Crystal & Space group & Case & Theory & Remark & Result \\
\hline
bare Ru(0001) & - & one impact of a neutral 25 eV Kr atom, incident along the normal, on a line that passes 0.77 Å from Ru at the top and 1.30 Å from Ru 2.0 Å below the top, slab at 0 K, depths below the host's highest atom, negative above it & r2SCAN molecular dynamics & one trajectory, not a mean & kinetic energy of the projectile at t = 53.8 fs 3.76 eV; kinetic energy of the projectile at t = 78 fs 3.43 eV; kinetic energy of the projectile at t = 97.4 fs 4.56 eV; kinetic energy of the projectile at t = 117.1 fs 4.94 eV; kinetic energy of the projectile at t = 155.4 fs 5.03 eV; kinetic energy of the projectile at t = 174.5 fs 5.01 eV \\
In$_{0.5}$Ga$_{0.5}$P(001)-(2×2), H-covered & - & reaction Ga(C2H5)3(g) + H* → Ga(C2H5)2* + C2H6(g) (exchange with a surface group; the molecule's C atom bonds to the surface group's H atom, and the rest of the molecule stays on the surface) at a surface P atom, one hydrogen atom per dimer, 1.28 nm² surface cell & r2SCAN+rVV10 & not checked against measurements; one random arrangement of the alloy & activation energy with respect to the adsorbed reactant 0.96 eV; E$_{TS}$ relative to separated reactants -0.36 eV; reverse barrier from the adsorbed products 1.23 eV; max(E$_{j}$ − E$_{i}$) over all states i and later states j of the reaction path, including the desorbed state 0.96 eV \\
diamond cubic Si & Fd-3m & Pt on Si's site next to Se on Si's site, net spin 1 μB at charge +1 and 2 μB at charge 0 & HISS & the spin is unsure; such values missed their lab check & vertical PL energy, conduction band electron captured by the defect at q = +1 0.42 eV; vertical defect-to-conduction-band transition energy, initial charge 0 0.71 eV; vertical emission energy for radiative hole capture at charge state 0 0.71 eV; vertical hole photoionization energy of the defect in charge state +1 1.00 eV \\
hydroxylated m-HfO$_{2}$($\bar{1}$11) with terminal and bridging OH coverages of 2.3 and 2.3 nm⁻² & - & N atom (in C6H17HfN3; bonded to 2 C and Hf, and to Hf of the surface; N-C 1.38 to 1.47 Å, N-Hf 2.25 Å, N-surface Hf 2.39 Å) of the adsorbed product of the step O-Hf(NMe2)3* + O → O-Hf(NMe2)2(NMeCH2)* + OH (earlier: Hf(NMe2)4 binds at O-H and loses NMe2 as HNMe2), areal coverage of 0.76 per square nanometer & r2SCAN ΔSCF on r2SCAN+rVV10 geometries & not checked against measurements; the product may have lower forms & N 1s binding energy minus that of N bonded to 2 C and one Hf in Hf(NMe2)4 gas 0.63 eV; initial-state component of the N 1s XPS chemical shift with respect to N bonded to 2 C and Hf in gaseous tetrakis(dimethylamido)hafnium 1.81 eV; core-hole screening contribution to the N 1s core-level shift with respect to N bound to 2 C and Hf in gas-phase TDMAH -1.18 eV \\
Ti5Si3 & P63/mcm & Be migration by the interstitial mechanism & PBEsol on r2SCAN geometries & not checked against measurements & migration energy along [001] 1.36 eV; E$_{m}$ (3D) 2.59 eV; formation energy of the highest transition state for Be migration, referenced to bulk Be 2.09 eV \\
alpha-aluminium oxide & - & niobium incorporated on the aluminum sublattice, total magnetization (μB): 2 for q = 0, 3 for q = -1 & DD-r2SCAN & such values missed their lab check & vertical PL energy, conduction band electron captured by the defect at q = 0 1.84 eV; vertical defect-to-conduction-band transition energy, initial charge -1 4.14 eV; vertical emission energy for radiative hole capture at charge state -1 6.01 eV; vertical hole photoionization energy of the defect in charge state 0 8.31 eV \\
amorphous Si$_{2}$N$_{2}$O with NH$_{2}$, OH and NH surface densities of 1.7, 3.4 and 3.4 nm⁻², respectively & - & etch step (*O)Si(OH)3 + H2O(g) + H2O(g) → *OH + H2O(g) + Si(OH)4(g) (H2O breaking the last Si-O back bond, with a second H2O as the proton's relay; once the site has reacted with 2 H2O), reacting Si initially has O nearest neighbors at 1.62, 1.62, 1.63 and 1.63 Å and loses its bond to the one at 1.62 Å, 1.18 nm² cell & HSE06-D3(BJ)//r2SCAN+rVV10 & one patch of a glass that a learned potential made; one site of one small amorphous model; the surface is metastable, as it has a lower form & calculated thin-slab energy gap before the reaction step, taking surface states into account 5.28 eV; highest occupied level of the slab relative to the vacuum level before reaction -6.52 eV; slab conduction band minimum (CBM) including surface states, relative to vacuum, before reaction -1.23 eV; calculated electronic gap of the thin slab model at the TS geometry, counting surface states 5.21 eV \\
cobalt monosilicide (CoSi) & P2$_{1}$3, #198 & freestanding 1.1-nm-thick (100)-oriented thin film, 20-atomic-layer slab, both sides Co/Si-terminated and cleaved 0.87 Å above the next Co/Si plane, top side covered by an ordered N overlayer (5.2 atoms nm⁻²), at 300 K, current parallel to the more conductive in-plane <100> axis, atomic-sphere projection & DFT (r2SCAN) & magnetic here, unlike the bulk, perhaps spuriously; functionals differ widely on its moments; the adsorbed layer is unstable against desorbing as molecules & relative contribution of atomic layer 12 from the top (cobalt) to the ballistic conductance 9.3 %; relative contribution of atomic layer 13 from the top (cobalt) to the ballistic conductance 8.9 %; relative contribution of atomic layer 14 from the top (silicon) to the ballistic conductance 0.7 %; relative contribution of atomic layer 15 from the top (silicon) to the ballistic conductance 0.6 %; relative contribution of atomic layer 16 from the top (cobalt) to the ballistic conductance 7.6 %; relative contribution of atomic layer 17 from the top (cobalt) to the ballistic conductance 14.3 % \\